Calculated properties

| formula | space group | case | theory | remark | result |
|---|---|---|---|---|---|
| cubic TiN(100) deposited on monoclinic Y₂GeO₅(10-1) | - | - | r2SCAN+rVV10 | this method failed a lab check: work of separation | work of separation 1.06 J m⁻² |
| orthorhombic Y₄C₅(110) deposited on cubic BeSe(110) | - | - | r2SCAN+rVV10 | this method failed a lab check: work of separation | work of separation 0.826 J m⁻² |
| monoclinic ZnV₂O₆(001)/CrVO4-type InVO₄(001) heterostructure | - | - | r2SCAN+rVV10 with HSE06 band edges | - | valence band offset ΔEv (positive if lower in InVO₄) 0.280 eV; conduction band offset ΔEc (positive if lower in InVO₄) -0.784 eV |
| B1 LiF(100)/cubic FeSi(100) heterostructure | - | - | r2SCAN+rVV10 with HSE06 band edges | - | valence band offset ΔEv (positive if lower in FeSi) -5.20 eV; conduction band offset ΔEc (positive if lower in FeSi) 5.19 eV |
| orthorhombic IrGe(001) deposited on cubic CaO(100) | - | - | r2SCAN+rVV10 | this method failed a lab check: work of separation | work of separation 1.14 J m⁻² |
| rutile-type IrO₂(110) deposited on cubic Li₂Te(110) | - | - | r2SCAN+rVV10 | - | shortest nearest-neighbor distance across the interface 1.91 angstrom; interface dipole 1.03 eV |
| rutile-type RuO₂(110) deposited on tetragonal InBi(001) | - | - | r2SCAN+rVV10 | - | work of separation 1.10 J m⁻²; shortest nearest-neighbor distance across the interface 2.10 angstrom; ΔΦ (RuO₂ relative to InBi) 1.04 eV |
| hexagonal CdS(10-10) deposited on cubic CaO(100) | - | - | r2SCAN+rVV10 | - | work of separation 0.651 J m⁻²; shortest nearest-neighbor distance across the interface 2.26 angstrom; interface dipole 1.93 eV |
| LaYScAlO6 | P42/n | (110) surface | r2SCAN meta-GGA | - | surface energy per unit area 1.31 J m⁻² |
| P63/mmc Ti(10-11) on Pm-3m ScF3(110) | - | - | r2SCAN+rVV10 with HSE06 band edges | this method failed a lab check: a barrier's change between two metals on one substrate | electron injection barrier 1.66 eV; hole injection barrier 7.13 eV |
| Cmc21 BaMgF4(010) on Fm-3m HfO2(110) | - | - | r2SCAN+rVV10 with HSE06 band edges | - | valence band offset ΔEv (positive if lower in HfO₂) -3.82 eV; conduction band offset ΔEc (positive if lower in HfO₂) 0.209 eV |
| P6/mmm TaB2(10-12) on C2/m Lu2Si2O7(110) | - | - | r2SCAN+rVV10 | - | shortest nearest-neighbor distance across the interface 2.07 angstrom; interface dipole 0.527 eV |
| Pm-3m SrTiO3(100) on P4mm BaTiO3(100) | - | - | r2SCAN+rVV10 | - | work of separation 2.97 J m⁻²; shortest nearest-neighbor distance across the interface 1.92 angstrom; interface dipole -2.80 eV |
| B1 LiF(100)/rhombohedral Ba₂NF(10-14) heterostructure | - | - | r2SCAN+rVV10 with HSE06 band edges | - | valence band offset ΔEv (positive if lower in Ba₂NF) -5.67 eV; conduction band offset ΔEc (positive if lower in Ba₂NF) 4.34 eV |
| P-3m1 MgBr2(0001) on R-3m MgAl2Se4(0001) | - | - | r2SCAN+rVV10 | - | work of separation 0.208 J m⁻²; shortest nearest-neighbor distance across the interface 3.94 angstrom; interface dipole -0.0797 eV |
| Ta(110) on MgO(110) (rock salt structure) | - | - | r2SCAN+rVV10 | this method failed a lab check: a work of adhesion's change between two substrates | work of separation 2.28 J m⁻²; adhesion energy Wad (capped at twice the metal's surface energy) 2.28 J m⁻²; contact angle 102 degrees |